DFT results

Calculations on Al$_3$RuFe$_2$ (P4/mmm) with AM05 yield a magnetic moment of 0.3 μB/atom.
Calculations on CuAu-I-type MnIr with rSCAN yield a magnetic moment of 0.0 μB/atom.
With DFT (r2SCAN), we obtain for anti-ThCr2Si2-type Er2BiO2 (I4/mmm) a magnetic moment of 1.1 μB/atom.
Calculations on Fe$_2$Sr$_2$OSe$_2$F$_2$ (I4/mmm) (at a pressure of 4 GPa) with hybrid DFT (HSE06) yield a magnetic moment of 0.9 μB/atom.